Computed values

Task: estimate the r²SCAN+rVV10 result for monoclinic Bi₂RhSe₄Br (C2/m).
Answer: exfoliation energy per unit area 36.6 meV Å⁻², exfoliation energy per atom 211 meV/atom and monolayer ionization energy 5.34 eV

Q: What does r²SCAN+rVV10 give for monoclinic CrGeS₃ (P2₁/m)?
A: The exfoliation energy per unit area is 18.6 meV Å⁻², the exfoliation energy per atom is 40 meV/atom, the exfoliation energy from a more stable stacking is 19.2 meV Å⁻² and the monolayer ionization energy is 5.84 eV.

Task: estimate the r²SCAN+rVV10 result for V3Te4Se2 (C2/m).
Answer: exfoliation energy per unit area 26.6 meV Å⁻², exfoliation energy per atom 105 meV/atom, exfoliation energy from a more stable stacking 27.3 meV Å⁻², monolayer density of states at the Fermi level 0.43 per eV per atom and monolayer WF 5.07 eV

Task: estimate the r²SCAN+rVV10 result for AuSbTe (P21/c).
Answer: exfoliation energy per unit area 23.8 meV Å⁻², exfoliation energy per atom 163 meV/atom and exfoliation energy without layer relaxation 28.7 meV Å⁻²